DFT results

compound & symmetry & theory & result \\
\hline
CaFeGaO$_{4}$ & Cmcm & r²SCAN+U & root-mean-square displacement of calcium atoms along a at 298 K 0.082 Å; root-mean-square displacement of calcium atoms along b at 298 K 0.086 Å; rms displacement of Ca along c at 298 K 0.074 Å; root-mean-square displacement of iron atoms along a at 298 K 0.086 Å; root-mean-square displacement of iron atoms along b at 298 K 0.075 Å; rms displacement of Fe along c at 298 K 0.081 Å \\
Ag$_{2}$MgMnO$_{4}$ & P2/m & r²SCAN+U & root-mean-square displacement of silver atoms along a at 298 K 0.097 Å; root-mean-square displacement of silver atoms along b at 298 K 0.095 Å; rms displacement of Ag along c at 298 K 0.073 Å; root-mean-square displacement of magnesium atoms along a at 298 K 0.068 Å; root-mean-square displacement of magnesium atoms along b at 298 K 0.068 Å; rms displacement of Mg along c at 298 K 0.085 Å \\
MoRuP & Pnma & r2SCAN meta-GGA & root-mean-square displacement of phosphorus atoms along a at 298 K 0.062 Å; root-mean-square displacement of phosphorus atoms along b at 298 K 0.060 Å; rms displacement of P along c at 298 K 0.059 Å \\
Y2MnF8 & C2/m & r²SCAN+U & root-mean-square displacement of yttrium atoms along a at 298 K 0.082 Å; root-mean-square displacement of yttrium atoms along b at 298 K 0.063 Å; rms displacement of Y along c at 298 K 0.071 Å; root-mean-square displacement of manganese atoms along a at 298 K 0.142 Å; root-mean-square displacement of manganese atoms along b at 298 K 0.081 Å; rms displacement of Mn along c at 298 K 0.092 Å \\
SrAl$_{2}$Se$_{4}$ & Cccm & r²SCAN+rVV10 & root-mean-square displacement of selenium atoms along a at 298 K 0.097 Å; root-mean-square displacement of selenium atoms along b at 298 K 0.109 Å; rms displacement of Se along c at 298 K 0.107 Å \\
Tl$_{6}$SI$_{4}$ & P4/mnc & r²SCAN+rVV10 & rms displacement of Tl along c at 298 K 0.169 Å; √⟨u_⊥c²⟩ of Tl at 298 K 0.183 Å; rms displacement of S along c at 298 K 0.138 Å; √⟨u_⊥c²⟩ of S at 298 K 0.144 Å; rms displacement of I along c at 298 K 0.192 Å; √⟨u_⊥c²⟩ of I at 298 K 0.175 Å \\
Ag$_{3}$SbS$_{4}$ & Pmn2$_{1}$ & r2SCAN meta-GGA & root-mean-square displacement of sulfur atoms along a at 298 K 0.154 Å; root-mean-square displacement of sulfur atoms along b at 298 K 0.156 Å; rms displacement of S along c at 298 K 0.149 Å \\
TbCuSO7H3 & Pnma, orthorhombic & r2SCAN meta-GGA & root-mean-square displacement of oxygen atoms along a at 298 K 0.118 Å; root-mean-square displacement of oxygen atoms along b at 298 K 0.123 Å; rms displacement of O along c at 298 K 0.112 Å \\